First-principles data

Q: What does PBEsol give for Bi6GaIn5 (P-4m2) ((100) in-plane biaxial strain of -0.75%)?
A: The average in-plane stress (tensile positive) is -0.411 GPa.

Q: What does PBEsol give for Ba2LaCu3O7 (Pmmm) (+1% biaxial strain in the (001) plane)?
A: The average in-plane stress (tensile positive) is 2.552 GPa.

Task: estimate the r²SCAN result for Co6ZrGe3Si3 (P-6m2) (ε_biax = +2.4% in the (0001) plane, all other strains zero).
Answer: average in-plane stress (tensile positive) 9.068 GPa

Task: estimate the PBE result for Ni6FeMn (P4/mmm) (ε_biax = +1.5% in the (100) plane, all other strains zero) (remark: doubtful).
Answer: average in-plane stress (tensile positive) 5.759 GPa

Task: estimate the PBEsol result for Sn4SeTe3 (P4/mmm) (-3% biaxial strain in the (001) plane).
Answer: average in-plane stress (tensile positive) -5.243 GPa

Task: estimate the PBE result for GeSiN2O (P2_1) ((100) in-plane biaxial strain of +2.25%).
Answer: average in-plane stress (tensile positive) 5.021 GPa

Q: What does PBEsol give for PbGe5 (P21) (-2% biaxial strain in the (001) plane)?
A: The average in-plane stress (tensile positive) is -2.475 GPa.

Task: estimate the r²SCAN result for SnIn3Cu2Au2 (Pmm2) ((010) in-plane biaxial strain of -1%).
Answer: average in-plane stress (tensile positive) -0.665 GPa

Task: estimate the r²SCAN result for WV2RuO10 (Pmn2_1) (ε_biax = +3% in the (001) plane, all other strains zero).
Answer: average in-plane stress (tensile positive) 5.730 GPa

Q: What does PBEsol give for Ge3Si3N8 (R3) (-2.4% biaxial strain in the (10-10) plane, other dimensions held)?
A: The average in-plane stress (tensile positive) is -14.54 GPa.

Task: estimate the LDA result for ZrBeSi (P63/mmc) (-2% biaxial strain in the (11-20) plane).
Answer: average in-plane stress (tensile positive) -7.578 GPa

Q: What does PBEsol give for TaCu2KSe4 (Ama2) ((010) in-plane biaxial strain of -2%) (remark: doubtful)?
A: The average in-plane stress (tensile positive) is -1.290 GPa.